hcp Ru(11-22) with a flat, clean surface, primitive surface cell by PBEsol + Boltzmann transport (remark: the same calculation in r2SCAN missed its lab check) → fraction of drift momentum lost in surface scattering, 1 - p (0 if specular) 0.761, direction-averaged (ρ − ρ_bulk)·d per surface of a thick film 7.47 μΩ cm nm, excess resistivity × film thickness per surface, thick-film limit, for current flow along [11̄00] 8.13 μΩ cm nm, excess resistivity × film thickness per surface, thick-film limit, for current flow along [112̄3̄] 6.81 μΩ cm nm, diffuse scattering fraction 1 - p before relaxation (0 for specular scattering) 0.744, fully diffuse value of one surface's contribution to (ρ − ρ_0)d in a thick film 9.82 μΩ cm nm
fcc Ir(110) with a flat, clean surface, 125 Å² surface cell by LAK + Boltzmann transport (remark: the same calculation in r2SCAN missed its lab check) → fraction of drift momentum lost in surface scattering, 1 - p (0 if specular) 0.484, direction-averaged (ρ − ρ_bulk)·d per surface of a thick film 3.43 μΩ cm nm, excess resistivity × film thickness per surface, thick-film limit, for current flow along [11̄0] 2.34 μΩ cm nm, excess resistivity × film thickness per surface, thick-film limit, for current flow along [001] 4.51 μΩ cm nm, diffuse scattering fraction 1 - p before relaxation (0 for specular scattering) 0.468, fully diffuse value of one surface's contribution to (ρ − ρ_0)d in a thick film 7.09 μΩ cm nm